Simulation summary

compound, case, functional, remark, σ of the defect formation energy E^f over all sampled sites for q = -1 [eV]
F_O in a-InGaZnO₄, "Fermi energy set to the CBM, with respect to ½F₂ and ½O₂", DD-PBE0, "a learned potential made the glass; not checked against measurements; some sites trap no further electrons; some of its traps are shallow in r2SCAN, and may ionise in a larger cell", 0.73